{"formula": "(100)-oriented Si0.5Ge0.5 with a bare surface (tilted dimers, p(2×2) superstructure)", "case": "surface Ge atom (bonded to H and 3 Si; 0.4 Å below the adsorbate-free surface's top heavy atom) beside reacted HBr (split into Br (on Si) and H (on Ge)), surface concentration Γ = 0.82 nm⁻²", "xc": "HSE06 ΔSCF on r2SCAN+rVV10 geometries", "remark": "its lab check passed, but had no case like this; one random arrangement of the alloy; a 3p hole stands in for the 3d one; other products may be lower", "core-level Ge 3d5/2 binding energy (from the vacuum level of the adsorbate-free surface, calibrated to one measured line) [eV]": 34.22, "core-level Ge 3d5/2 binding-energy shift (relative to the substrate's own line) [eV]": 0.28}
{"formula": "Ge(100)(2×1) with 0.5 ML OH and 0.5 ML H paired on each dimer, with OH confined to one side of the row", "case": "surface Ge atom (bonded to H and 2 Ge, and to C of the adsorbate; 1.5 Å below the adsorbate-free surface's top heavy atom) beside reacted C2H4 (inserted into a surface Ge-Ge bond), surface concentration Γ = 0.78 nm⁻²", "xc": "HSE06 ΔSCF on r2SCAN+rVV10 geometries", "remark": "a 3p hole stands in for the 3d one; other products may be lower", "core-level Ge 3d5/2 binding energy (from the vacuum level of the adsorbate-free surface, calibrated to one measured line) [eV]": 34.17, "core-level Ge 3d5/2 binding-energy shift (relative to the substrate's own line) [eV]": 0.22}
{"formula": "α-cristobalite SiO2(101) surface with 4.9 single silanol groups per nm²", "case": "Ge atom (in C8H24GeO2SbSi2; bonded to 2 O and Sb, and to O of the surface) of the adsorbed product of the step O-Ge(OMe)3* + Sb(SiMe3)3 → O-Ge(OMe)2(Sb(SiMe3)2)* + SiMe3(OMe) (earlier: Ge(OMe)4 binds at O-H and loses OMe as MeOH), surface concentration Γ = 0.61 nm⁻²", "xc": "PBEsol ΔSCF on r2SCAN+rVV10 geometries", "remark": "its lab check passed, but had no case like this; a 3p hole stands in for the 3d one; the product may have lower forms; less sure, as electrons probably drifted into a level that the hole pulls down", "core-level Ge 3d5/2 binding energy (from the vacuum level of the adsorbate-free surface, calibrated to one measured line) [eV]": 36.88}